Computed values

tetragonal Al4Ba [I4/mmm], at 6 gigapascals
functional: PBE+SOC
density of states within about 0.2 eV of the Fermi energy: 0.246 states/eV per atom